Calculations on Al$_8$FeRh$_2$ (Immm) with r2SCAN meta-GGA yield an incompressibility of 136 GPa.
Calculations on AsNa (P2$_1$2$_1$2$_1$) with r2SCAN shifted to the HSE06 gap yield a computed absorption onset relative to the band gap of 0.09 eV, a direct absorption onset at α = 10 μm⁻¹ of 1.93 eV, a direct contribution to the absorption coefficient at 589 nm of 16 per μm and an ideal solar cell efficiency for a 0.5 μm thick absorber with direct absorption only of 29.5 %.
With r2SCAN+rVV10, we obtain for AgCaSb (P6$_3$/mmc) a reflectivity at 450 nm of 58 %, a reflectivity at 550 nm of 55 %, a reflectivity at 633 nm of 49 % and a reflectivity at 650 nm of 48 %.
Calculations on F$_6$In$_2$Si (P6$_3$mc) with r2SCAN with spin–orbit coupling yield a spin-orbit-induced spin splitting in the valence band of 2 meV, a conduction band spin-splitting energy of 13 meV and a linear spin-splitting coefficient of the conduction band of 0.13 eV Å.